compound & symmetry & system & theory & remark & result \\
\hline
LiCdInSe₃ & Cm & under biaxial strain of +3% in the (010) plane, other dimensions fixed & PBEsol & - & strain energy per atom 11.38 meV per atom; average in-plane normal stress (+ tensile, − compressive) 2.149 GPa \\
V₅Cr₃ & P4/mmm & uniaxial strain ε = +2% along [110] & PET-OMat-S (machine-learned potential) & - & strain energy per atom 0.743 meV per atom; uniaxial normal stress (compression negative) 1.023 GPa \\
B₂PAs & P3m1 & (0001) in-plane biaxial strain of +1.2% & PBEsol & - & strain energy per atom 4.609 meV per atom; average in-plane normal stress (+ tensile, − compressive) 4.860 GPa \\
Cs₂UO₂Cl₄ & C2/m & (001) in-plane biaxial strain of +2.25% & LDA+U & - & strain energy per atom 2.215 meV per atom; average in-plane normal stress (+ tensile, − compressive) 0.560 GPa \\
ZrSe₃ & - & 2D sheet, strained +2.4% along both in-plane axes & LDA & - & strain energy per atom 8.693 meV per atom; mean in-plane 2D stress (positive = tensile) 2.577 N/m \\
Si₃As₄ & P-43m & uniaxial strain ε = -1.5% along [111] & PET-MAD-S 1.6 (machine-learned potential) & - & strain energy per atom 1.993 meV per atom; uniaxial normal stress (compression negative) -1.953 GPa \\
Hg₄Zn₄SeSTe₆ & P1 & under biaxial strain of +3.6% in the (001) plane, other dimensions fixed & PBEsol & - & strain energy per atom 23.78 meV per atom; average in-plane normal stress (+ tensile, − compressive) 3.410 GPa \\
Na₂BaSrB₂O₆ & Cm & (100) in-plane biaxial strain of -2% & PBEsol & - & strain energy per atom 5.186 meV per atom; average in-plane normal stress (+ tensile, − compressive) -3.105 GPa \\
WPd₆Ga & P4/mmm & (100) in-plane biaxial strain of +1% & MACE-MPA-0 (machine-learned potential) & - & strain energy per atom 2.216 meV per atom; average in-plane normal stress (+ tensile, − compressive) 2.277 GPa \\
Hf₂S & P6₃/mmc & uniaxial strain ε = -1.6% along [1-100] & PBEsol & - & strain energy per atom 2.713 meV per atom; uniaxial normal stress (compression negative) -2.571 GPa \\
rock-salt CaO & - & under biaxial strain of -3.6% in the (110) plane, other dimensions fixed & HSE06 & doubtful & strain energy per atom 34.54 meV per atom \\
ZnSnSb2 & I-42d & -3% biaxial strain in the (110) plane & MACE-MPA-0 (machine-learned potential) & - & strain energy per atom 13.98 meV per atom; average in-plane normal stress (+ tensile, − compressive) -2.297 GPa \\
Mg₂Hf₂Pt₄SbAs₃ & C2 & (001) in-plane biaxial strain of -1.6% & optPBE-vdW & - & strain energy per atom 5.358 meV per atom; average in-plane normal stress (+ tensile, − compressive) -2.747 GPa \\
Rb₂Cu₂TiS₄ & P4₂/mcm & under biaxial strain of +1% in the (001) plane, other dimensions fixed & PBEsol & - & strain energy per atom 1.090 meV per atom; average in-plane normal stress (+ tensile, − compressive) 0.993 GPa \\
EuCo4P3 & P4/mmm & +1% biaxial strain in the (001) plane & SevenNet-l3i5 (machine-learned potential) & - & strain energy per atom 1.754 meV per atom; average in-plane normal stress (+ tensile, − compressive) 1.998 GPa \\
Nb₂O₅ & C2/m & shear strain of +3% between the [001] and [010] directions & PBEsol & - & strain energy per atom 0.917 meV per atom; shear stress σ_s 0.557 GPa \\
Sn₇S₂Se₂Te₃ & C2/m & uniaxial strain ε = -3% along [100] & PBEsol & - & strain energy per atom 8.142 meV per atom; uniaxial normal stress (compression negative) -3.253 GPa \\
Fe3CoPt2 & P2/m & -1.2% biaxial strain in the (010) plane & PBEsol & doubtful & strain energy per atom 4.377 meV per atom \\
BaNiCu₂ & R3m & (0001) in-plane biaxial strain of +2% & MACE-MPA-0 (machine-learned potential) & - & strain energy per atom 8.257 meV per atom; average in-plane normal stress (+ tensile, − compressive) 2.937 GPa \\
PtZr3S6Se2 & R-3m & +1.6% uniaxial strain along [0001], other dimensions held & GFN1-xTB (tight binding) & - & strain energy per atom 0.673 meV per atom; uniaxial normal stress (compression negative) 0.630 GPa \\
MgScAl₆ & P4/mmm & (001) in-plane biaxial strain of +1% & revTPSS & doubtful & strain energy per atom 1.805 meV per atom \\
B20 RuSi & - & uniaxial strain ε = +2.4% along [110] & PBEsol & - & strain energy per atom 6.658 meV per atom; uniaxial normal stress (compression negative) 6.838 GPa \\
TiSn₂Pt₂Se₁₀ & P3m1 & uniaxial strain ε = -1.2% along [1-100] & rev-vdW-DF2 & - & strain energy per atom 1.060 meV per atom; uniaxial normal stress (compression negative) -1.213 GPa \\
FePt₅ & C2/m & under biaxial strain of +2% in the (100) plane, other dimensions fixed & PET-OMat-S (machine-learned potential) & - & strain energy per atom 16.96 meV per atom; average in-plane normal stress (+ tensile, − compressive) 8.547 GPa \\